| Compound | Symmetry | System | Method | Mean atomic volume [Å^3/atom] |
|---|---|---|---|---|
| AlLaSi | #109 | - | DFT (PBE) | 22.9 |
| ZrSi3O8 | #10 | - | r2SCAN+D3(BJ)-ATM | 8.9 |
| Cu5Ni4Co | #187 | (0001)-plane biaxial strain: -1.5% | PET-MAD-S 1.6 (machine-learned potential) | 10.6 |
| TaNb5N6 | Pmm2 | - | DFT (PBEsol) | 10.6 |
| PbAs2O6 | #162 | - | DFT (PBEsol) | 12.8 |
| ZnHgSSe | #160 | - | Stillinger-Weber (force field) | 23.8 |
| BiNi2Y5 | #140 | (001)-plane biaxial strain: +1.2% | PET-OMAD-S (machine-learned potential) | 24.3 |
| antiperovskite InTi3C | - | - | revPBE | 15.6 |
| NiHfGeSi | #6 | (001)-plane biaxial strain: -2.4% | DFT (PBEsol) | 14.9 |
| Sn8Cu5Au3 | #6 | uniaxial strain ∥ [001]: +1% | PET-OMat-S (machine-learned potential) | 21.2 |
| MgPd2Sr2 | #15 | - | r2SCAN meta-GGA | 25.8 |
| B7N6P | #119 | - | SevenNet-l3i5 (machine-learned potential) | 6.5 |
| LaAlPb | I41md | - | r2SCAN meta-GGA | 28.1 |
| Sn2GeSi3N8 | #6 | - | PET-OMAD-S (machine-learned potential) | 12.6 |
| InGa5As6 | #156 | - | GFN1-xTB (tight binding) | 24.2 |
| ordered InTe0.5Se0.5 | #160 | - | optB86b-vdW | 32.7 |